Compound, Symmetry, Functional, Calculated Eg^SOC [eV]
tetragonal Sc3AuO, "I4/mcm, No. 140", r2SCAN meta-GGA, 0.00